rhombohedral GeSi₉ (R3m, No. 160)
functional: PET-OMat-S (machine-learned potential)
K0: 84 GPa

orthorhombic BaCa₃ZnAg (Imm2, No. 44)
functional: PET-OMAD-S (machine-learned potential)
K0: 23 GPa

monoclinic Ag₂Ga₂GeO₆ (C2/m, No. 12)
functional: B3LYP
K0: 116 GPa

monoclinic W₂TiC₂Si (Cm, No. 8)
functional: SevenNet-l3i5 (machine-learned potential)
remark: doubtful: it relaxed to a cell whose proportions differ from the given one's by over 8%
K0: 227 GPa

Sc2TiNbGe2 (P-4m2)
functional: PBEsol
K0: 114 GPa

monoclinic MgPt₂Si₂ (C2/m, No. 12)
functional: PBEsol
K0: 147 GPa

rhombohedral CaCu₂Sn (R3̄m, No. 166)
functional: PBEsol
K0: 55 GPa

CsNaCdS2 (I-4m2)
functional: PBEsol
K0: 24 GPa

monoclinic Hf₂PtSe₄Te₂ (Cm, No. 8)
functional: PET-MAD-S 1.6+D3(BJ) (machine-learned potential)
K0: 33 GPa

tetragonal PtCu₂Zn₃ (P4/mmm, No. 123)
functional: PBEsol
K0: 153 GPa

tetragonal SrTi₂Pt₂ (I4/mmm, No. 139)
functional: PBEsol
K0: 114 GPa

hexagonal EuIr₃B₂ (P6/mmm, No. 191)
functional: PBEsol
K0: 251 GPa